Calculated properties

* clean Ta(110), ordered monolayer of the thiol C11H22S (R-SH → RS* + ½ H2, R = undec-10-enyl), packing density 5.21 molecules/nm², 2 per supercell: rev-vdW-DF2 (remark: this kind of calculation missed its lab check; such tilts were far too large) mean tilt of the tails from the surface normal 29.5 degrees
* reactant complex of the gas-phase protolysis Cu(dmap)2 + H2O2 → Cu(dmap)(OOH) + Hdmap, doublet; Hdmap: 1-dimethylamino-2-propanol, dmap: 1-dimethylamino-2-propoxide: ωB97X-D3(BJ) H-O distance (bond that the reaction forms) 1.59 Å, H-O Mayer bond order (bond that the reaction forms) 0.17
* bilayer of WSiGeN4 (N-Si-N-W-N-Ge-N from the bottom) on WSi2N4 in AbBcBbA AbBcBbA stacking, site letters run upward, cations lowercase and anions uppercase, layers constrained to equal in-plane lattice constants: HSE06-D3(BJ) on r2SCAN+rVV10 geometries (remark: not checked against measurements; sensitive to the layer spacing, which this method didn't relax) energy relative to AbBcBbA BcCaCcB stacking 94.14 meV per unit cell
* single CO molecule on free-standing monolayer hexagonal BN with a four-ring, pyrene-like nanopore of 16 missing atoms, rimmed by 10 atoms each with one H, side-asymmetric relaxed defect, upper side defined by convention: r2SCAN+rVV10 (remark: r2SCAN+rVV10 missed its lab check on the few such cases measured; only a gas that has settled in a well meets a barrier) energy relative to the free gas (at the transition state for passing through) -0.109 eV